First-principles data

crystal, symmetry, system, method, result
Cd3Se2Te, Imm2, "(010) surface, 6.6 Å film", r2SCAN+SOC, calculated band gap 1.6 eV
Zr2Ti2GeSi, P4mm, -, SOGGA, DOS within ~0.4 eV of E_F 0.813 states/eV per atom